## MoTeS on Mo0.25W0.75Se2
r²SCAN+rVV10 with HSE06 band edges results
conduction band step from Mo0.25W0.75Se2 to MoTeS: -1.106 eV